Calculated properties

At the RPBE level, the (100) surface of LiBGeO4 (space group I-4) (6.8 Å film) shows an electron affinity (EA) of 3.51 eV.
According to PBE+D3(BJ), a 2D sheet of ordered NiSe0.5Te0.5 (space group R3m) (3L) has a DOS near E_F (about ±0.2 eV) of 0.751 states/eV per atom.
According to DFT-PBE, a (100)-oriented slab of ordered Hf0.5Ti0.5Ge0.5Si1.5 (around 9 Å in thickness, indices relative to the ordered structure's axes, outermost Ge exchanged for Pd) has a DOS near E_F (about ±0.2 eV) of 0.552 states/eV per atom.
According to DFT-PBE, N on the O site (site 3 of 4) in Ca3Cu2O6Zn (space group P2/m) (N doping level: 8.33%) has an a-axis lattice constant of 5.075 angstrom, a lattice parameter b of 3.884 angstrom, a c lattice constant of 7.575 angstrom, an avg. dopant–NN distance (2 neighbors) of 1.901 angstrom and a ΔV/V (per-atom volumes) of 0.693 %.
According to PET-OMat-S+D3(BJ) (machine-learned potential), BiSbSeTe2 (space group C2/m) has a K_0 of 35 GPa.
According to LAK, an ordered In0.2Ga0.8P(11-20) slab (space group R3m) (film 3.9 angstroms in thickness) has an E_vac − E_VBM of 5.86 eV.
According to DFT-PBEsol, a 2D sheet of HfMoS6Sn has an electron affinity (EA) of 5.52 eV.
According to PBE+D3(BJ), ordered In0.75Ga0.25Te0.25Se0.75 (space group P3m1) has an a-axis lattice constant of 4.041 angstrom and a c lattice constant of 16.75 angstrom.
At the DFT-PBE level, an AsGaInN(11-20) slab (space group R3m) (film 7.4 angstroms in thickness) shows an electron affinity (EA) of 4.38 eV.
At the r2SCAN+rVV10 level, CFe2SiTh (space group Cmcm) shows a computed E_g of 0.00 eV.
According to DFT (LDA), a CoFeNi(11-20) slab (space group P3m1) (film 3.7 angstroms in thickness) has an E_vac − E_F of 4.38 eV.
According to rev-vdW-DF2, a sheet of HfZrS4 (space group C2/m) (2 layers) has an electron affinity (EA) of 5.60 eV.